{"formula": "In4PAs2Sb", "sg": "R3m", "case": "-2.25% biaxial strain in the (0001) plane", "xc": "PET-OMat-S (machine-learned potential)", "mean atomic volume [Å3/atom]": 29.5}
{"formula": "ZrW2TiSi4", "sg": "Pm", "xc": "DFT-PBEsol", "mean atomic volume [Å3/atom]": 14.8}
{"formula": "CdMgSn2O6", "sg": "R3", "case": "-1.2% biaxial strain in the (11-20) plane", "xc": "MACE-MPA-0 (machine-learned potential)", "mean atomic volume [Å3/atom]": 12.3}
{"formula": "AlBN2", "sg": "P3m1", "case": "-3% biaxial strain in the (0001) plane", "xc": "DFT-PBE", "mean atomic volume [Å3/atom]": 8.0}